{"formula": "gaseous ZnH(OiPr)", "case": "name: hydrido(isopropoxo)zinc", "xc": "binary-encounter-Bethe (BEB) theory on Hartree-Fock orbitals with an ωB97M-V threshold", "remark": "not checked against measurements", "total electron-impact ionization cross section at 70 eV [Å²]": 12.8, "total electron-impact ionization cross section at 100 eV [Å²]": 12.7, "total electron-impact ionization cross section at 200 eV [Å²]": 10.6, "total electron-impact ionization cross section at 500 eV [Å²]": 6.58, "total electron-impact ionization cross section at 1000 eV [Å²]": 4.13}
{"formula": "TaIr", "sg": "Pmma", "case": "r2SCAN structure, axes b < c < a", "xc": "r²SCAN + Boltzmann transport with a constant mean free path", "remark": "not checked against measurements", "transverse orbital magnetoresistance Δρ/ρ (averaged over three axes, with field times mean free path at 100 T nm) [%]": 2.2, "transverse orbital magnetoresistance Δρ/ρ (averaged over three axes, with field times mean free path at 1000 T nm) [%]": 40, "longitudinal orbital magnetoresistance Δρ/ρ (averaged over three axes, with field times mean free path at 100 T nm) [%]": 0.44, "longitudinal orbital magnetoresistance Δρ/ρ (averaged over three axes, with field times mean free path at 1000 T nm) [%]": 7.3}
{"formula": "F⁻ + HfF(OH)2⁺ ion-pair channel of gas-phase HfF2(OH)2 under electron impact", "xc": "CCSD(T)//ωB97X-D3(BJ)", "remark": "not checked against measurements", "thermochemical threshold energy at 0 K [eV]": 10.53}
{"formula": "interstitial Ag in amorphous Ti42C17N41", "case": "optimized from starting points in the largest free-volume pockets, avg. over sites", "xc": "PBEsol on r²SCAN geometries", "remark": "not checked against measurements; a learned potential made the glass; the glass settled further at some sites", "solution energy (against bulk Ag) [eV]": 1.25}